Simulation summary

DFT (r2SCAN) gives hexagonal Ca1 F6 U1 [P-6m2, no. 187] a volume of 13 A^3/atom.
DFT (r2SCAN) predicts that tetragonal Cs1 Pb4 Rh1 [I4/mcm, no. 140] has a volume of 35 A^3/atom.